Crystal; Symmetry; System; Functional; Remark; Isotropic ⁴⁵Sc hyperfine coupling constant A_iso [MHz]; ⁴⁵Sc dipolar hyperfine coupling constant T (A_∥ = a_iso + 2T) [MHz]
3C-SiC; No. 216; substitutional scandium on the silicon site (Sc_{Si}), 3C polytype, charge 0, spin 1/2, about C3v symmetry, nucleus: Sc with 4 C at 2.10 to 2.17 Å, part of the defect, 2.17 Å from the atom with the most spin; DD-PBE0 on HSE06 geometries; transition-metal guests' couplings missed their lab check; 22.2; 31.0